Calculated properties

r2SCAN+U predicts that FeNa₂O₆Te (space group R3) has an average net Bader charge per Na atom of 0.89 e, an average net Bader charge per Fe atom of 1.97 e, an average net Bader charge per Te atom of 3.40 e and an average net Bader charge per O atom of -1.19 e.

DFT-r2SCAN predicts that WMo11 (space group Immm) has an average net Bader charge per W atom of -0.18 e and an average net Bader charge per Mo atom of 0.02 e.

r2SCAN+rVV10 gives cesium copper zinc chloride (CsCuZn₂Cl₆) (space group C2/c) an average net Bader charge per Cs atom of 0.89 e, an average net Bader charge per Cu atom of 0.64 e, an average net Bader charge per Zn atom of 1.17 e and an average net Bader charge per Cl atom of -0.64 e.

DFT-r2SCAN gives Cs₂F₄OTi (space group Cmcm) an average net Bader charge per Cs atom of 0.92 e, an average net Bader charge per Ti atom of 2.32 e, an average net Bader charge per O atom of -1.06 e and an average net Bader charge per F atom of -0.78 e.

r2SCAN+rVV10 gives Rb₃Sb₂ScTe₆ (space group C2/m) an average net Bader charge per Rb atom of 0.76 e, an average net Bader charge per Sc atom of 1.71 e, an average net Bader charge per Sb atom of 0.74 e and an average net Bader charge per Te atom of -0.91 e.

r2SCAN+rVV10 predicts that C26H24CoN10O4S4 (space group P-1) has an average net Bader charge per Co atom of 1.45 e, an average net Bader charge per C atom of 0.27 e, an average net Bader charge per O atom of -1.24 e, an average net Bader charge per N atom of -1.09 e, an average net Bader charge per H atom of 0.27 e and an average net Bader charge per S atom of 0.23 e.

DFT-r2SCAN gives Nb3Mo4 (space group R-3) an average net Bader charge per Nb atom of 0.59 e and an average net Bader charge per Mo atom of -0.45 e.

DFT-r2SCAN predicts that Mg2RhSi2 (space group P4/mbm) has an average net Bader charge per Mg atom of 1.62 e, an average net Bader charge per Rh atom of -1.38 e and an average net Bader charge per Si atom of -0.93 e.

DFT-r2SCAN gives scandium hafnium carbide (Sc₂Hf₂C₃) (space group C2/m) an average net Bader charge per Sc atom of 1.61 e, an average net Bader charge per Hf atom of 1.65 e and an average net Bader charge per C atom of -2.18 e.

DFT-r2SCAN gives intermetallic HfZnGa₆ (space group P4/mmm) an average net Bader charge per Hf atom of 1.31 e, an average net Bader charge per Zn atom of 0.16 e and an average net Bader charge per Ga atom of -0.25 e.

DFT-r2SCAN gives intermetallic ScTi₂Co₂ (space group I4/mmm) an average net Bader charge per Sc atom of 1.55 e, an average net Bader charge per Ti atom of 1.07 e and an average net Bader charge per Co atom of -1.84 e.

DFT-r2SCAN gives intermetallic Y₂Ni₁₆Ga (space group R3m) an average net Bader charge per Y atom of 1.76 e, an average net Bader charge per Ni atom of -0.24 e and an average net Bader charge per Ga atom of 0.39 e.

r2SCAN+rVV10 gives C₁₁H₁₃Cl₂N₃OPt (space group P1̄) an average net Bader charge per N atom of -0.92 e, an average net Bader charge per H atom of 0.12 e, an average net Bader charge per Pt atom of 0.75 e, an average net Bader charge per C atom of 0.25 e, an average net Bader charge per O atom of -1.23 e and an average net Bader charge per Cl atom of -0.55 e.

DFT-r2SCAN gives scandium tin selenide (Sc₆SnSe₃) (space group P2₁/m) an average net Bader charge per Sc atom of 1.24 e, an average net Bader charge per Sn atom of -2.25 e and an average net Bader charge per Se atom of -1.73 e.

DFT-r2SCAN gives barium praseodymium niobium oxide (Ba₂PrNbO₆) (space group P2₁/c) an average net Bader charge per Ba atom of 1.58 e, an average net Bader charge per Pr atom of 2.17 e, an average net Bader charge per Nb atom of 2.87 e and an average net Bader charge per O atom of -1.37 e.

DFT-r2SCAN predicts that BGeTa₂ (space group P6₃/mmc) has an average net Bader charge per Ta atom of 1.34 e, an average net Bader charge per Ge atom of -0.93 e and an average net Bader charge per B atom of -1.75 e.